{"compound": "H-covered GaN(000-1)", "system": "neutral Ge atom on Ga's site, H on three top atoms in four, 1.05 nm² cell", "method": "r2SCAN+rVV10", "remark": "its electronic state is in doubt; the polar slab has an unscreened field", "Bader atomic charge of Ge in layer 2 [e]": 2.06}